Simulation summary

## NiCuMn₂Se₄ (P-42m, tetragonal)
PBEsol+DMFT results
maximum PM-phase persistent d-shell moment: 3.623 μ_B
max. instantaneous d moment: 3.802 μ_B